{"formula": "WO3", "sg": "#221", "xc": "WC", "energy relative to the Im-3 structure [meV/atom]": 0.14}